First-principles data

quartz (SiO2) (space group #154), As–Ge defect pair (As_Si–Ge_Si), charge 0, spin 1/2, about C1 symmetry, nucleus: O with 1 Si at 1.62 Å and 1 As at 1.74 Å, 1.74 Å from the atom with the most spin / PBEsol on HSE06 geometries (remark: this charge is never the stable one) / ¹⁷O isotropic hyperfine coupling constant -58.0 MHz / b(¹⁷O) in A∥ = a + 2b -4.87 MHz / ¹⁷O nuclear quadrupole coupling e²Qq/h -7.55 MHz / Voronoi atomic spin population ρ 0.031 electrons
baddeleyite-type HfO2, Sn at the Hf position, charge -1, spin 1/2, about C1 symmetry, nucleus: O with 2 Hf at 2.01 to 2.10 Å and 1 Sn at 2.06 Å, 2.06 Å from the atom with the most spin / HSE06 (remark: this charge is never the stable one) / ¹⁷O isotropic hyperfine coupling constant -63.4 MHz / b(¹⁷O) in A∥ = a + 2b -9.48 MHz / ¹⁷O nuclear quadrupole coupling e²Qq/h -2.06 MHz / asymmetry parameter of the electric-field-gradient (EFG) tensor 0.55 / Voronoi atomic spin population ρ 0.061 electrons / s-orbital spin population in the atom's PAW sphere 0.007 electrons